Calculated properties

When Fe14ZnGe (iron zinc germanide) (No. 65) is calculated with r²SCAN, the near-Fermi-level density of states (DOS, window half-width ≈ 0.4 eV) is 0.603 states/eV per atom, the spin polarization near the Fermi level is -45.44 % and the highest spin magnetic moment among all atomic sites is 2.836 μ_B.
We ran r²SCAN on the (100) surface of BaCuPS4 (No. 82) (13.5-Å-thick slab) and found that its electron affinity is 2.58 eV.
We ran r²SCAN on AlAs4InSb2 (No. 82) and found that its E_f is 0.04 eV atom⁻¹.
When a neutral Na-site vacancy in NaIn2GaI4 (sodium indium gallium iodide) (No. 10) (supercell of 32 atoms) is calculated with HSE06, the calculated E_LUMO − E_HOMO is 0.000 eV.
We ran LDA on a Cl-for-O substitution (site 1 of 2) in paramelaconite (Cu4O3) (1-in-12 replacement) and found that its near-Fermi-level density of states (DOS, window half-width ≈ 0.4 eV) is 0.534 states/eV per atom, its total magnetization of the cell is 0.000 μ_B and its highest spin magnetic moment among all atomic sites is 0.000 μ_B.
We ran r²SCAN on Sr substituting for Cs in CsCl2 (I4/mmm) (1 in 10) (remark: doubtful: the cell's symmetry or starting geometry may have kept it from a lower structure) and found that its ΔE_sub is -2.58 eV.
We ran r²SCAN on a Zr-for-Ti substitution (site 1 of 3) in HfTi5N5 (hafnium titanium nitride) (No. 12) (x_Zr = 6.67%) and found that its unit cell dimension a is 9.681 Å, its unit-cell parameter b is 4.300 Å, its c-axis lattice parameter is 6.095 Å, its mean distance between the dopant and its 4 nearest neighbours is 2.222 Å and its atomic volume change ΔΩ/Ω_0 is 1.505 %.
When CuTa2Sb3 (copper tantalum antimonide) (No. 115) is calculated with r²SCAN, the unit cell dimension a is 3.762 Å, the c-axis lattice parameter is 8.360 Å, the D_calc is 11.10 g/cc, the ⟨d_NN⟩ is 2.793 Å and the Ta–neighbour distance averaged over the 9 closest atoms is 2.876 Å.
When the (010) surface of AlIn2NP2 (No. 44) (9.8-Å-thick slab) is calculated with HSE06, the calculated smallest valence-to-conduction band gap at the same k-point is 0.753 eV.
When the (010) surface of Ca3YZr2N6 (calcium yttrium zirconium nitride) (No. 12) (10.0-Å-thick slab) is calculated with HISS (remark: doubtful: it includes the strain energy of another functional's geometry), the surface energy is 2.07 J m-2.
When Ag2CuInSe4Ti (No. 111) is calculated with PBEsol (remark: doubtful: the cell and its end members may not have kept one structure), the ΔE_mix vs. P-43m Ag3InTiSe4 and P-43m Cu3InTiSe4 is -19.69 meV atom⁻¹.
We ran r²SCAN on Ta2NbMo13 intermetallic (No. 123) and found that its bulk modulus K is 259 GPa.
When the (110) surface of CdSn4Te5 (cadmium tin telluride) (No. 79) (7.0-Å-thick slab) is calculated with r²SCAN, the ionization energy is 4.45 eV.
We ran MACE-MPA-0 (machine-learned potential) on CrIr5 intermetallic (No. 38) and found that its arithmetic mean of the Voigt and Reuss shear moduli is 172.2 GPa, its isotropic Young's modulus in the Voigt–Reuss–Hill (VRH) scheme is 444.0 GPa, its max. Γ phonon freq. (computed cell) is 260.3 cm⁻¹, its Poisson's ratio (Hill) is 0.289, its longitudinal sound speed in the polycrystalline material is 5.392 km/s and its shear sound speed (polycrystalline) is 2.935 km/s.
We ran PBEsol on a S-for-O substitution (site 3 of 3) in KFeTi2O6 (potassium iron titanium oxide) (No. 15) (1-in-24 replacement) (remark: not the ground state) and found that its total magnetization of the cell is 20 μ_B and its highest spin magnetic moment among all atomic sites is 3.588 μ_B.
We ran MACE-MPA-0 (machine-learned potential) on the (100) surface of PtNi2Cu5 (I4/mmm) (5.4 Å film) and found that its surface energy is 1.64 J m-2.
We ran HSE06 on a Cl-for-S substitution (site 1 of 3) in Ti4PdS8 (titanium palladium sulfide) (No. 12) (1-in-16 replacement) (remark: doubtful: it includes the strain energy of another functional's geometry) and found that its ΔE_sub is -0.26 eV.
When a W-for-Zr substitution (next to 12 Cr and 4 Zr) in Zr3Cr8Al intermetallic (No. 156) (1-in-9 replacement) is calculated with r²SCAN-L, the ΔE_sub is 0.13 eV.
When HoAu2 intermetallic (No. 139) is calculated with HSE06, the net magnetization is 1.36 Bohr magnetons per atom.
We ran PBEsol on TiNi2 intermetallic (No. 194) and found that its near-Fermi-level density of states (DOS, window half-width ≈ 0.4 eV) is 1.351 states/eV per atom.
We ran PBEsol on the (110) surface of K4AgCl5 (I4) (13.5 Å film) and found that its ionization energy is 4.73 eV.
We ran r²SCAN on the (0001) surface of PdCu3Ga3 intermetallic (No. 176) (4.2-Å-thick slab) and found that its work function φ is 4.74 eV.
When the (11-20) surface of HCoOCl (P63mc) (4.9 Å film) is calculated with HSE06, the distance between the top and bottom atomic planes of the slab is 5.624 Å and the minimum nearest-neighbour distance is 0.971 Å.
We ran HSE06 on a Sc-for-Ti substitution in perovskite CaO3Ti (No. 62) (1-in-8 replacement) and found that its calculated max. energy gap near E_F is 3.771 eV, its calculated E_LUMO − E_HOMO is 0.000 eV, its total magnetization of the cell is 0.996 μ_B and its highest spin magnetic moment among all atomic sites is 0.077 μ_B. Experiment gives undoped CaO3Ti (Pnma) a band gap of 3.6 eV (approximate).